(001) MnMoO4 surface (P2/c), 9.5 Å thick film by LDA (remark: not the ground state) → average nearest-neighbor distance ⟨dNN⟩ 1.847 angstrom, separation of the film's two opposite outermost atomic planes 8.653 angstrom, shortest interatomic distance 1.798 angstrom
(10-10) Ti4Al2CN surface (P-3m1), 13.1 Å thick film by PBE → average nearest-neighbor distance ⟨dNN⟩ 2.252 angstrom, separation of the film's two opposite outermost atomic planes 11.91 angstrom, shortest interatomic distance 2.019 angstrom
D022 VNi3 (I4/mmm), (100) surface, 3.5 Å film by PBE → average nearest-neighbor distance ⟨dNN⟩ 2.365 angstrom, separation of the film's two opposite outermost atomic planes 1.863 angstrom, shortest interatomic distance 2.338 angstrom
(101) defect stannite ZnGa2S4 surface, 4.7 Å thick film by r2SCAN → average nearest-neighbor distance ⟨dNN⟩ 2.183 angstrom, separation of the film's two opposite outermost atomic planes 3.749 angstrom
WMoTe4 (Pmma), sheet, 1 layer by rev-vdW-DF2 → average nearest-neighbor distance ⟨dNN⟩ 2.730 angstrom, z_max − z_min of the atomic positions 3.635 angstrom, a 3.532 angstrom, b-axis lattice constant 6.118 angstrom
wurtzite ZnO (P63mc), (10-10) surface, 5.6 Å film by PBEsol → average nearest-neighbor distance ⟨dNN⟩ 1.877 angstrom, separation of the film's two opposite outermost atomic planes 3.827 angstrom, shortest interatomic distance 1.855 angstrom
(010) SnGeTe2 surface (Cm), 8.5 Å thick film by LDA (remark: doubtful) → average nearest-neighbor distance ⟨dNN⟩ 2.807 angstrom
CdTe, (110)-cut slab, thickness of about 9 Å, with substitution of the outermost Te by S by PBEsol → average nearest-neighbor distance ⟨dNN⟩ 2.580 angstrom, z_max − z_min of the atomic positions 6.430 angstrom, first-neighbor distance from a substitutional site to the film's host atoms 2.496 angstrom
(110) rock-salt ZrN surface (Fm-3m), 9.6 Å thick film by LDA → average nearest-neighbor distance ⟨dNN⟩ 2.190 angstrom, separation of the film's two opposite outermost atomic planes 7.842 angstrom, shortest interatomic distance 2.148 angstrom
Bi2OS2 (P4/nmm), freestanding sheet, 2-layer-thick film by PBE+D3(BJ) → average nearest-neighbor distance ⟨dNN⟩ 2.504 angstrom, z_max − z_min of the atomic positions 24.89 angstrom, mean interlayer spacing ⟨d⟩ 13.87 angstrom
PtTe2 (P-3m1), (11-20) surface, 6.1 Å film by PBEsol → average nearest-neighbor distance ⟨dNN⟩ 2.611 angstrom, separation of the film's two opposite outermost atomic planes 3.880 angstrom, shortest interatomic distance 2.584 angstrom
(11-20) BaSrF2I2 surface (R-3m), 8.5 Å thick film by PBEsol → average nearest-neighbor distance ⟨dNN⟩ 2.831 angstrom, separation of the film's two opposite outermost atomic planes 8.023 angstrom, shortest interatomic distance 2.318 angstrom